Computed values

GGA-PBEsol gives Au2CdSiS4 in I-42m, no. 121 a harmonic average of the effective mass of holes over crystal directions of 0.177 m_0.
MS-PBEl predicts that Mg4Zn4Se7Te in P3m1 has a harmonic average of the effective mass of holes over crystal directions of 0.487 m_0.
HSE06 hybrid DFT predicts that ordered Zr0.5Ti0.5GeO4 in I-4, no. 82 (remark: doubtful) has a harmonic average of the effective mass of holes over crystal directions of 1.232 m_0.
r²SCAN+D3(BJ) predicts that ScHI2 in R3m, no. 160 (shear strain of +1.5% between the [1-100] and [0001] directions) has a harmonic average of the effective mass of holes over crystal directions of 1.071 m_0, a strain energy of 0.125 meV per atom and a shear stress τ of 0.116 GPa.
r²SCAN+rVV10 predicts that ordered CdAl0.5In1.5S4 in R-3m, no. 166 has a harmonic average of the effective mass of holes over crystal directions of 1.224 m_0.
GGA-PBEsol gives Nb2SbO7F in Cmmm a harmonic average of the effective mass of holes over crystal directions of 2.193 m_0.
GGA-PBEsol gives CaAl2ZrO6 in R32, no. 155 a harmonic average of the effective mass of holes over crystal directions of 0.979 m_0.
GGA-PBEsol predicts that scheelite lutetium vanadate (under biaxial strain of -0.8% in the (001) plane) has a harmonic average of the effective mass of holes over crystal directions of 1.959 m_0, a strain energy of 1.538 meV per atom and a mean biaxial stress (tension positive) of -2.487 GPa.
r²SCAN+SOC predicts that CuHgScTe3 in Cm, no. 8 (remark: doubtful) has a harmonic average of the effective mass of holes over crystal directions of 0.423 m_0.
GGA-PBEsol gives Mg2Zn3S3Te2 in R3m a harmonic average of the effective mass of holes over crystal directions of 0.291 m_0.
r2SCAN meta-GGA predicts that Hf2ZrSiO8 in P-42m, no. 111 (lattice parameters set to Hf2ZrTiO8 values) (remark: doubtful) has a harmonic average of the effective mass of holes over crystal directions of 3.349 m_0.
optB88-vdW predicts that PbSnS2 in Amm2 (+2% biaxial strain in the (001) plane) has a harmonic average of the effective mass of holes over crystal directions of 0.239 m_0.
r2SCAN meta-GGA gives RbKTiCl6 in I-4, no. 82 (remark: doubtful) a harmonic average of the effective mass of holes over crystal directions of 1.553 m_0.
rVV10 gives GeH3BrClF in Pnma, no. 62 a harmonic average of the effective mass of holes over crystal directions of 2.368 m_0.
GGA-PBEsol predicts that KTlCdZrS4 in I222, no. 23 (remark: doubtful) has a harmonic average of the effective mass of holes over crystal directions of 0.817 m_0.
SOGGA11 gives tungstia in P-421m, no. 113 (uniaxial [001] strain of -1.6%) (remark: doubtful) a harmonic average of the effective mass of holes over crystal directions of 1.799 m_0.
vdW-DF2 predicts that Cs2PdF3Cl in Amm2 (remark: doubtful) has a harmonic average of the effective mass of holes over crystal directions of 3.434 m_0.
GGA-PBEsol predicts that vacancy-ordered double perovskite Rb2SeBr6 in Fm-3m, no. 225 (uniaxial [111] strain of +1.2%) (remark: doubtful) has a harmonic average of the effective mass of holes over crystal directions of 1.003 m_0.
r2SCAN meta-GGA predicts that ScGa2AlN4 in Pm (+4.5% shear strain between [100] and [010]) (remark: doubtful) has a harmonic average of the effective mass of holes over crystal directions of 1.284 m_0.
r²SCAN+D3(BJ) gives C6H5BrN2 in P-1 (remark: doubtful) a harmonic average of the effective mass of holes over crystal directions of 3.906 m_0.
rVV10 predicts that Ge4H6Cl10Si4 in P-1 (remark: doubtful) has a harmonic average of the effective mass of holes over crystal directions of 1.500 m_0.
r2SCAN meta-GGA predicts that ordered CuGa0.5Al0.5O2 in P-3m1, no. 164 (remark: doubtful: two programs disagree under PBEsol) has a harmonic average of the effective mass of holes over crystal directions of 4.147 m_0.
rev-vdW-DF2 predicts that La2PbI2 in R-3m, no. 166 (remark: doubtful: the gap is so narrow that the bands may be inverted) has a harmonic average of the effective mass of holes over crystal directions of 0.616 m_0.
GGA-PBEsol gives In7Te10 in R32, no. 155 (under 3 GPa pressure) a harmonic average of the effective mass of holes over crystal directions of 1.101 m_0.
GGA-PBEsol gives PbCdTe2 in R3m, no. 160 a harmonic average of the effective mass of holes over crystal directions of 0.446 m_0.
GGA-PBEsol predicts that Mg2HfGeO6 in R3, no. 146 (uniaxial [0001] strain of +1.2%) has a harmonic average of the effective mass of holes over crystal directions of 1.594 m_0, a strain energy of 0.850 meV per atom and a tension-positive uniaxial stress of 2.462 GPa.
r²SCAN+SOC gives C12H16Cl4N2O6Pt in P-1, no. 2 (under 4 GPa pressure) (remark: doubtful) a harmonic average of the effective mass of holes over crystal directions of 5.303 m_0.
r²SCAN+D3(BJ) predicts that C26H16O2 in P21/c, no. 14 (under biaxial strain of +2% in the (010) plane) has a harmonic average of the effective mass of holes over crystal directions of 2.083 m_0.
LDA+U gives Cs2Li4WO6 in P-3m1, no. 164 a harmonic average of the effective mass of holes over crystal directions of 2.088 m_0.
r2SCAN meta-GGA gives Pb4SSe2Te in C2/m (+1.5% biaxial strain in the (001) plane) (remark: doubtful) a harmonic average of the effective mass of holes over crystal directions of 0.157 m_0.
r2SCAN meta-GGA predicts that SiGeO4 in I-4 (+1.8% shear strain between [100] and [001]) (remark: doubtful: two programs disagree under PBEsol) has a harmonic average of the effective mass of holes over crystal directions of 4.779 m_0.
r2SCAN meta-GGA predicts that ordered Al0.6In0.4P0.4Sb0.6 in Cm, no. 8 has a harmonic average of the effective mass of holes over crystal directions of 0.191 m_0.